revPBE predicts that tetragonal C2HfMoO8 [I-4m2] (at 1.5 GPa) (remark: doubtful: the gap is so narrow that the bands may be crossed or inverted) has a calculated direct band gap of 0.184 eV.

PBEsol gives cubic HfN [Fm-3m] (at 9 GPa) a lattice parameter along the a axis of 4.453 Å, a mass density of 14.48 g/cm³, a mean NN distance of 2.226 Å and an average distance from the Hf site to its 6 nearest neighbors of 2.226 Å. In the lab, HfN (cubic, Fm-3m) at ambient pressure shows a density of 13.94 g/cm³ (theoretical density). In the lab, HfN (fcc, Fm-3m) at ambient pressure shows a = 4.518 Å.

AM05 gives PbGeCO [P3m1] an avg. Fermi velocity vF of 2.880 10⁵ m/s.

PET-MAD-S 1.6 (machine-learned potential) predicts that stannite Ag2S4SnZn has a V/N of 22.9 Å^3/atom.

PBE predicts that a 2D form of BiSbSnTe4 has a heat of formation of -0.21 eV per atom.

r²SCAN gives hexagonal CIn [P63/mmc] (remark: without LO-TO splitting) a highest Γ-point phonon frequency of 489 1/cm.

mBJ predicts that monoclinic GeN4Si2 [Cc] ((001)-plane biaxial strain: -2.25%, cell clamped out of plane) has a conduction-band effective mass of 0.64 m₀.

PBEsol+SOC gives cubic BaO6SrZr2 [Fm-3m] (remark: doubtful: it includes the strain energy of another functional's geometry) a ΔE relative to the Amm2 configuration of 3.157 meV atom⁻¹.

MACE-MPA-0 (machine-learned potential) predicts that rhombohedral ordered In1.5Ga0.5S3 [R3] has a V/N of 21.6 Å^3/atom.

PET-OMAD-S (machine-learned potential) gives WZrGe2Si2 [Amm2] a minimum optical phonon frequency ω_min at the Γ point (imaginary modes negative) of 75.89 1/cm.

PBEsol gives trigonal CN3VW3 [P3m1] a mass density of 13.93 g/cm³, a mean NN distance of 2.146 Å, a lattice parameter along the a axis of 2.842 Å, a length of lattice vector c of 11.19 Å and an average distance from the V site to its 6 nearest neighbors of 2.118 Å.

PBEsol gives tetragonal BaCaO6Ti2 [P4/mmm] (uniaxial [001] strain of -1%) a lattice parameter along the a axis of 5.554 Å, a length of lattice vector c of 3.864 Å, a mass density of 5.144 g/cm³, a mean NN distance of 2.108 Å, a distance from titanium to the closest atom in its first coordination shell of 1.932 Å and a longest center-to-vertex distance in the Ti coordination polyhedron of 1.964 Å.